First-principles data

formula & space group & system & theory & isotropic hyperfine parameter A$_{iso}$ of ¹⁴N [MHz] & dipolar hyperfine coupling T of ¹⁴N (A∥ = A$_{iso}$ + 2T) [MHz] & local spin population from Voronoi analysis [electrons] \\
\hline
wurtzite AlN & P63mc & Li on Al's site next to Ti on Al's site, charge 0, spin 1/2, about Cs symmetry, nucleus: N with 3 Al at 1.82 to 1.84 Å and 1 Li at 1.94 Å, 3.33 Å from the atom with the most spin, mean of 2 alike & DD-PBE0 on HSE06 geometries & 3.13 & 1.98 & 0.036 \\